Simulation summary

Calculations on Al diffusion along the Σ11 (113)[1-10] symmetric tilt grain boundary in bcc Mo with r2SCAN meta-GGA (remark: this method missed its lab check) yield a diffusion barrier of the Al_MoV_Mo pair along [1-10] of 1.78 eV, a diffusion barrier of the Al_MoV_Mo pair along [33-2] of 2.04 eV, a barrier to aluminum migration by an interstitial or interstitialcy mechanism along [1-10] of 0.96 eV and a barrier to aluminum migration by an interstitial or interstitialcy mechanism along [33-2] of 2.04 eV.